Calculated properties

Task: estimate the LDA result for HfSiC2 (Cm) (-1% biaxial strain in the (001) plane).
Answer: cell parameter a 26.58 angstrom, cell parameter along the b axis 3.169 angstrom, c-axis lattice parameter 5.577 angstrom, D$_{calc}$ 8.310 g/cm3, mean NN distance 1.960 angstrom and minimum first-shell coordination distance d$_{min}$ of Hf 2.081 angstrom